Formula  Space group  Case  Method  Remark  Result
Cd2ZnSe2S  No. 36  Be interstitial (Be_i)  r2SCAN+rVV10  with one Zn atom pushed out of its site, with the framework broken  binding energy of an extra beryllium atom to the host lattice -2.13 eV
TaRu7  No. 187  Be interstitial (Be_i)  r2SCAN meta-GGA  -  binding energy of an extra beryllium atom to the host lattice -1.47 eV; ΔV_rel(Be_i) 9.2 Å3; change in total cell magnetisation on addition of one beryllium atom 0.00 Bohr magnetons
LaMg6Ga2  P4/mmm  interstitial Be  r2SCAN meta-GGA  -  binding energy of an extra beryllium atom to the host lattice -1.78 eV; ΔV_rel(Be_i) 16.5 Å3; change in total cell magnetisation on addition of one beryllium atom 0.00 Bohr magnetons
YRuO3  No. 62  Be interstitial (Be_i)  r2SCAN meta-GGA  -  binding energy of an extra beryllium atom to the host lattice 0.46 eV; ΔV_rel(Be_i) 5.2 Å3; change in total cell magnetisation on addition of one beryllium atom 0.00 Bohr magnetons
α-alumina  -  Be interstitial (Be_i)  r2SCAN meta-GGA  with the framework broken  binding energy of an extra beryllium atom to the host lattice -7.49 eV
HfZr4O  No. 15  Be interstitial (Be_i)  r2SCAN meta-GGA  -  binding energy of an extra beryllium atom to the host lattice -1.23 eV; ΔV_rel(Be_i) 10.6 Å3; change in total cell magnetisation on addition of one beryllium atom 0.00 Bohr magnetons
hcp nickel  No. 194  Be interstitial (Be_i)  r2SCAN meta-GGA  -  binding energy of an extra beryllium atom to the host lattice -1.71 eV; ΔV_rel(Be_i) 11.0 Å3; change in total cell magnetisation on addition of one beryllium atom -1.13 Bohr magnetons
GdScO2  No. 166  Be interstitial (Be_i)  r2SCAN meta-GGA  may include the filling of a band, with a doubt in its output  binding energy of an extra beryllium atom to the host lattice -1.56 eV
Ba4Ta2O9  No. 176  Be interstitial (Be_i)  r2SCAN meta-GGA  with the framework broken  binding energy of an extra beryllium atom to the host lattice -1.90 eV
antifluorite magnesium germanide  No. 225  Be interstitial (Be_i)  r2SCAN meta-GGA  -  binding energy of an extra beryllium atom to the host lattice -2.39 eV; ΔV_rel(Be_i) 1.1 Å3; change in total cell magnetisation on addition of one beryllium atom 0.00 Bohr magnetons
Co28Al  No. 217  Be interstitial (Be_i)  r2SCAN meta-GGA  -  binding energy of an extra beryllium atom to the host lattice -1.32 eV; ΔV_rel(Be_i) 8.5 Å3; change in total cell magnetisation on addition of one beryllium atom -0.95 Bohr magnetons
TaRh4Zn3  No. 123  Be interstitial (Be_i)  r2SCAN meta-GGA  -  binding energy of an extra beryllium atom to the host lattice -1.79 eV; ΔV_rel(Be_i) 11.1 Å3; change in total cell magnetisation on addition of one beryllium atom 0.00 Bohr magnetons
HoY3Fe4Ge8O28  No. 1  Be interstitial (Be_i)  r2SCAN+U  4f moments left out  binding energy of an extra beryllium atom to the host lattice 2.11 eV; ΔV_rel(Be_i) 17.1 Å3; change in total cell magnetisation on addition of one beryllium atom 2 Bohr magnetons
TaW3  Fm-3m  interstitial Be  r2SCAN meta-GGA  -  binding energy of an extra beryllium atom to the host lattice -4.02 eV; ΔV_rel(Be_i) 11.5 Å3; change in total cell magnetisation on addition of one beryllium atom 0.00 Bohr magnetons